{"formula": "Ni₄ZnO₅ (nickel zinc oxide)", "sg": "C2/m", "case": "neutral oxygen vacancy defect (next to 4 Ni and 2 Zn), 30-atom cell, μ_i = μ_i(pure element)", "xc": "r2SCAN", "remark": "not the ground state", "defect formation energy [eV]": 4.33}
{"formula": "Sr₃Ta₂O₇ (strontium tantalum oxide)", "sg": "I4/mmm", "xc": "vdW-DF", "density of states within about 0.4 eV of the Fermi level [states/eV per atom]": 0.219}
{"formula": "InAl₃B₄As₈", "sg": "Cm", "xc": "LDA", "density of states within about 0.4 eV of the Fermi level [states/eV per atom]": 0.084}
{"formula": "MoSSe", "sg": "Pmma", "case": "isolated sheet, 2 layers thick", "xc": "HSE06+D3", "mean distance to the nearest neighbour [Å]": 2.421, "height between the outermost atoms [Å]": 9.806, "mean spacing of the layers [Å]": 6.462}
{"formula": "Ta-W-Mo compound Ta₃WMo₂", "sg": "P4/mmm", "case": "(110)-oriented surface, 9.0 Å thick film", "xc": "HISS", "theoretical band gap [eV]": 0.00}
{"formula": "MnTeMoO6", "case": "neutral Mo vacancy in a sheet, 36-atom cell", "xc": "HSE06", "theoretical widest gap near the Fermi level [eV]": 2.268, "theoretical gap between filled and empty levels [eV]": 2.268, "net spin moment of the cell [μB]": 20, "largest spin moment on one atom [μB]": 4.385}
{"formula": "LaScTi₂O₆ (lanthanum scandium titanium oxide)", "sg": "R3", "xc": "OFR2", "density of states within about 0.4 eV of the Fermi level [states/eV per atom]": 0.451, "spin polarisation near the Fermi level [%]": 91.31, "largest spin moment on one atom [μB]": 0.921}
{"formula": "(0001) D024 TiPt₃ surface", "case": "6.7 Å thick film", "xc": "HSEsol", "theoretical band gap [eV]": 0.00}
{"formula": "WTiV₂O₈ (tungsten titanium vanadium oxide)", "sg": "Cmmm", "xc": "r2SCAN", "density of states within about 0.4 eV of the Fermi level [states/eV per atom]": 0.336, "spin polarisation near the Fermi level [%]": 87.44, "largest spin moment on one atom [μB]": 1.458}
{"formula": "(11-20) BaPtTeO₆ surface", "sg": "P312", "case": "10.5 Å thick film", "xc": "r2SCAN+rVV10", "remark": "doubtful: the cells may differ in a second way, such as a distortion that only some of them made, so their differences needn't come from the stated change", "surface energy [J/m²]": 1.56}
{"formula": "Pt-Cu-In compound Pt₆CuIn", "sg": "P4/mmm", "case": "neutral platinum-on-indium antisite defect, 32-atom cell, μ_i = μ_i(pure element)", "xc": "PET-OMAD-S (machine-learned potential)", "defect formation energy [eV]": 1.39}
{"formula": "Hf3ZrS5Te3", "sg": "P3m1", "case": "Bi substituting for Te (site 3 of 3), 1 in 12", "xc": "r2SCAN+D3(BJ)", "lattice constant a [Å]": 3.740, "lattice constant c [Å]": 25.17, "mean distance from the doped site to its 3 nearest neighbours [Å]": 3.073, "change in volume per atom [%]": -0.095}